Compound	System	Theory	Remark	Harmonic vibrational frequency [1/cm]
hydroxylated (101) face of α-cristobalite SiO2 with 4.9 OH nm⁻² present as single silanols	band of the Si-O stretch of OH bonded to Si and Sn (one mode per cell) at the reacting site after the step Sn-O-H* + HfCl4 → Sn-O-HfCl3* + HCl (earlier: SnCl4 binds at O-H and loses Cl as HCl, then H2O replaces the grafted group's Cl with OH, releasing HCl (three times)), lateral cell size 1.6 nm²	rev-vdW-DF2	such values missed their lab check in r2SCAN+rVV10; the product may have lower forms; less sure, as it couples to atoms that were held	776